We ran PBEsol on a two-dimensional structure of ordered Sn0.5Ge0.5Se (remark: doubtful) and found that its electron affinity is 3.34 eV. We ran r²SCAN on cristobalite-like germanium diselenide(110) (I-42d, tetragonal) (6.1 Å film) and found that its electron affinity is 4.30 eV. We ran HSE06 on ZnSiCS(11-20) (R3m, rhombohedral) (9.9 Å film) and found that its electron affinity is 3.58 eV. When the (110) surface of Ge2N2O (Cmc21) (19.7 Å film) is calculated with r²SCAN, the electron affinity is 4.20 eV. We ran rev-vdW-DF2 on a two-dimensional structure of Sn2AsBr (Pmn21, orthorhombic) (1 layer) and found that its electron affinity is 4.74 eV. We ran r²SCAN on a (10-10) surface slab of magnesium telluride (about 7 Å thick, with S for the outermost Te) and found that its electron affinity is 3.57 eV. We ran PW91 on a (0001) surface slab of silicon nitride (about 7 Å thick) and found that its electron affinity is 3.95 eV. We ran LDA on a sheet of Bi2Sb2Se5S and found that its electron affinity is 5.40 eV.